Calculated properties

- bare MgO(100), Cl atom (in Cl3Si; bonded to Si; Cl-Si 2.11 Å) of the adsorbed product of the step Si2Cl6 → SiCl3* + SiCl3* (SiCl3 = trichlorosilyl), coverage 0.71 per nm²: r2SCAN on r2SCAN+rVV10 geometries (remark: the product may have lower forms) Bader charge of Cl (ground state) -0.76 e, Bader charge of Cl (with the core hole, counting its charge) 0.00 e, adsorbate's gain of Bader electrons with the core hole (which overstates the charge transfer) 0.15
- the reaction Ir(CH2CHCHCH2)(Cp)* → Ir(cyclo[CCHCHCHCH])(CH2CHCHCH2)* + H* on Ir(211) precovered with 7.7 NH per nm², 1.82 nm² cell: optB88-vdW//rev-vdW-DF2 (remark: the same calculation in rev-vdW-DF2 missed its lab check on clean surfaces' barriers; any barrier to entering the layer is left out) energy of the transition state relative to the gas-phase reactant -0.67 eV
- gaseous Mo(PMe3)⁻, sextet, in loosely held pieces, anion of: (trimethylphosphine)molybdenum: ωB97X-D3(BJ) zero-point energy 3.095 eV
- bare C54-TiSi2(001), surface Ti atom (bonded to 8 Si, and to Cl and Si of the adsorbate; level with the adsorbate-free surface's top heavy atom; one of 2 alike) beside intact adsorbed SiCl2, coverage 0.64 per nm²: r2SCAN ΔSCF on r2SCAN+rVV10 geometries (remark: its lab check passed, but had no case like this; the thin slab distorts; the surface is metastable, as it has a lower form; its calibration, in a metal, may not carry over; at best metastable, as a reacted form is lower) core-level Ti 2p3/2 binding energy (from the Fermi level, calibrated to one measured line) 453.84 eV
- nickel monosilicide (Pnma), phosphorus interstitial migration, host Si pushed off its site and replaced by P in the relaxed initial state: r2SCAN+rVV10 on rescaled r2SCAN geometries (remark: not checked against measurements; the lowest interstitial has a host atom off its site, which may take a high barrier to reach; in the undisturbed crystal it would dissolve less, bind to vacancies much more strongly and perhaps move faster; reaching this path from the most stable site may cost more) migration barrier for diffusion in three dimensions (without zero-point energy) 1.90 eV, migration barrier for diffusion in three dimensions (with zero-point energy from r2SCAN) 1.89 eV
- gallium mononitride (P6₃mc), ordered alloy with Sc substituting for 1 of 4 Ga atoms, wurtzite, charge-neutral Ga₃ScN₄ cell, space group P3m1, Sc occupying entire (0001) planes, (10-10)[-12-10] shear with all other stress components relaxed: r²SCAN (remark: a metastable form, as the cell has a lower one with no load) distance between the Ga-N neighbours that the load stretches most (at 17.5% shear strain) 2.037 Å, distance between the Ga-N neighbours that the load stretches most (at 21% shear strain) 2.047 Å, distance between the Ga-N neighbours that the load stretches most (at 23.1% shear strain) 2.053 Å, distance between the Ga-N neighbours that the load stretches most (at 24.5% shear strain) 2.057 Å, distance between the Ga-N neighbours that the load stretches most (at 26.2% shear strain) 2.062 Å, distance between the Ga-N neighbours that the load stretches most (at 28% shear strain) 2.067 Å
- hydroxylated (-111) face of monoclinic-phase ZrO₂ bearing 4.5 bridging OH groups per square nanometer, Hf atom (in C6H16HfN2; bonded to 2 N, and to 4 O of the surface) of the adsorbed product of the step O-H* + O-Hf(NEtMe)3* → (O)2Hf(NEtMe)2* + HNEtMe (earlier: Hf(NEtMe)4 binds at O-H and loses NEtMe as HNEtMe), coverage 0.75 × 10¹⁴ cm⁻²: HSE06 ΔSCF on r2SCAN+rVV10 geometries (remark: its lab check passed, but had no case like this; its calibration, in a metal, may not carry over; the product may have lower forms; less sure for a transition metal in a compound) core-level Hf 4f7/2 binding energy (from the vacuum level of the adsorbate-free surface, calibrated to one measured line) 19.88 eV
- Si0.5Ge0.5(100)-(2×1), with one H on each dimer atom, reaction Si-H* + InMe3 → Si-InMe2* + CH4 (ligand exchange on a hydrogen-ended surface), 1.22 nm² cell: rev-vdW-DF2//r2SCAN+rVV10 (remark: not checked against measurements; one random arrangement of the alloy) adsorption energy before reaction (negative if bound) -0.46 eV, reaction energy (from the separated reactants to the separated products) -1.23 eV, reaction energy (from the separated reactants to the adsorbed products, before desorption) -1.35 eV, desorption energy of the gaseous product 0.13 eV